{"formula": "a single Cu adatom on Ta(110) with Ni in a quarter of its top layer", "xc": "transition-state theory on RPBE with PBEsol's prefactor", "remark": "not checked against measurements; the added element's arrangement is assumed", "rate constant k_hop(25 °C) per path, easiest direction [s⁻¹]": 110000, "rate constant k_hop(100 °C) per path, easiest direction [s⁻¹]": 3.3e+06, "rate constant k_hop(250 °C) per path, easiest direction [s⁻¹]": 1.6e+08, "rate constant k_hop(400 °C) per path, easiest direction [s⁻¹]": 1.4e+09}
{"formula": "a single Mo adatom on Co(0001) with Ni in a quarter of its top layer", "xc": "transition-state theory on RPBE", "remark": "not checked against measurements; functionals disagree on its spin; the added element's arrangement is assumed", "rate constant k_hop(25 °C) per path, easiest direction [s⁻¹]": 2700, "rate constant k_hop(100 °C) per path, easiest direction [s⁻¹]": 170000, "rate constant k_hop(250 °C) per path, easiest direction [s⁻¹]": 2e+07, "rate constant k_hop(400 °C) per path, easiest direction [s⁻¹]": 2.8e+08}